Simulation summary

[r²SCAN] Ba5Au2O8 in I4/mmm, neutral O interstitial, 30-atom cell: largest displacement of a host atom = 0.082 Å
[r²SCAN] orthorhombic ordered Sc0.4Ga0.2Al0.4N in Imm2, neutral N interstitial, 50-site supercell: largest displacement of a host atom = 0.708 Å
[r²SCAN] hexagonal Hf10In3Sb3 in P-62m, neutral O interstitial defect, 32-site supercell: largest displacement of a host atom = 0.085 Å
[r²SCAN] trigonal CuSe2Y in P3m1, neutral Se monovacancy (4-fold site), 36-site supercell: largest displacement of a host atom = 2.137 Å
[r²SCAN] trigonal IrNbO9W in P3, neutral W interstitial, 36-site supercell: largest displacement of a host atom = 0.950 Å
[HSE06] Pb2CdSe3 in P-3m1, neutral Cd interstitial, 24-atom cell: largest displacement of a host atom = 0.573 Å
[r²SCAN] monoclinic CdSn5Te6 in C2/m, neutral H interstitial defect, 36-site supercell: largest displacement of a host atom = 0.336 Å
[r²SCAN] monoclinic CaF8Zn3 in Cm, neutral F monovacancy (site 5 of 8), 36-site supercell: largest displacement of a host atom = 1.431 Å
[HSE06] trigonal BaO6OsPb in P312, neutral Pb interstitial, 27-site supercell: largest displacement of a host atom = 0.775 Å
[r²SCAN] rhombohedral B2KO6Sb in R-3, neutral Cu interstitial defect, 40-site supercell: largest displacement of a host atom = 0.383 Å
[r²SCAN] rhombohedral Co2Sb3 in R-3c, neutral N interstitial defect, 30-site supercell: largest displacement of a host atom = 0.165 Å
[r²SCAN] hexagonal Ag2Al3La in P6/mmm, neutral Al interstitial, 36-site supercell: largest displacement of a host atom = 3.555 Å
[r²SCAN] tetragonal Ba2CuO6W in I4/mmm, neutral O interstitial, 30-site supercell: largest displacement of a host atom = 1.022 Å
[r²SCAN] monoclinic ordered In0.4Ga0.4Al0.2N in Cm, neutral O interstitial defect, 30-site supercell: largest displacement of a host atom = 0.676 Å
[r²SCAN] tetragonal B2CNiRhY in I-4m2, neutral C interstitial, 30-site supercell: largest displacement of a host atom = 0.203 Å
[r²SCAN] RaCoTeO6 in P312, neutral O interstitial, 27-atom cell: largest displacement of a host atom = 0.134 Å